Simulation summary

monoclinic BeCdTe3Zn in Cc / HSE06 / calculated min. direct gap: 2.502 eV